Simulation summary

monoclinic intermetallic IrGaSn₃ (C2/m) | r2SCAN | bulk elastic modulus 87 GPa
AgF2 (Cmce) | r2SCAN | bulk elastic modulus 53 GPa